compound, system, theory, remark, standard Gibbs energy difference (products − reactants) at 25 °C [kJ/mol]
"the aqueous conversion of [Bi(NH3)(OH)(H2O)5]²⁺ (distorted pentagonal bipyramidal, singlet) to [Bi(NH3)(OH)(H2O)3]²⁺ (square pyramidal, singlet)", balanced by liquid water, LC-ωPBE-D3(BJ)/SMD//B3LYP-D4 with no outer waters, not checked against measurements, -16.4
"aqueous conversion of [Cu(C2H6O7P2)(H2O)]⁻ (distorted T-shaped, singlet, ligand bound by 2 phosphoryl O, protonated at alcohol O and phosphoryl O ×2) to [Cu(C2H6O7P2)(H2O)2]⁻ (T-shaped, singlet, ligand bound by 1 phosphoryl O, protonated at alcohol O and phosphoryl O ×2)", "balanced by liquid water; ligand, in any protonation state: 1-hydroxyethane-1,1-diphosphonate", PBE0-D3(BJ)/SMD//B3LYP-D4 with no outer waters, not checked against measurements, 11.3
"aqueous conversion of [La(C6H4O2)(H2O)7]⁺ (capped square antiprismatic, singlet, ligand bound by 2 phenolic O) to [La(C6H4O2)(H2O)6]⁺ (dodecahedral, singlet, ligand bound by 2 phenolic O)", "balanced by liquid water; ligand, in any protonation state: catecholate", r2SCAN-D4/SMD//B3LYP-D4 with no outer waters, not checked against measurements, 4.2
"the aqueous conversion of [Ta(SO4)2(OH)(H2O)3] (dodecahedral, singlet, ligand bound by 4 sulfuryl O) to [Ta(SO4)2(OH)(H2O)4] (pentagonal bipyramidal, singlet, ligand bound by 2 sulfuryl O)", "balanced by liquid water; ligand, in any protonation state: sulfate", PBE0-D3(BJ)/SMD//B3LYP-D4 with no outer waters, not checked against measurements, 2.2